Simulation summary

Q: What does DFT (LDA) give for Sc₂BiSbS₄ (space group C2, No. 5) (remark: doubtful: it includes the strain energy of another functional's geometry)?
A: The energy of mixing ΔE_mix (reference states: ScBiS₂ and ScSbS₂, both in space group C2/c) is -0.158 meV atom⁻¹.